[SevenNet-l3i5 (machine-learned potential)] Mo5Ti3 in Im-3m, in the unit cell of V3Mo5: G_Hill = 42.26 GPa, Young's modulus (Voigt–Reuss–Hill average) = 120.6 GPa, c11 = 334.9 GPa, c12 = 246.5 GPa, c44 = 41.00 GPa, Poisson's ratio (Voigt–Reuss–Hill average) = 0.427
[HSE06 hybrid DFT] Pb4S3Te in C2/m, +0.75% axial strain in the [100] direction: computed minimum direct energy gap = 1.005 eV, E(ε) − E(0) = 0.238 meV per atom, longitudinal stress in uniaxial tension (+) or compression (−) = 0.388 GPa
[r2SCAN meta-GGA] Pd2PtLi in P4/mmm: average volume per atom = 14 Å³/atom
[GFN1-xTB (tight binding)] ZnAgCuBr4 in P1, ordered P1 structure with 67% unlike-atom pairs: G_Hill = 6.11 GPa, Young's modulus (Voigt–Reuss–Hill average) = 16.55 GPa, largest normal-mode wavenumber at the simulation cell's Brillouin-zone center = 215.1 cm⁻¹, relative energy vs. P222 ordering = 12.13 meV per atom, Poisson's ratio (Voigt–Reuss–Hill average) = 0.354, aggregate compressional wave velocity VP = 2.446 km s⁻¹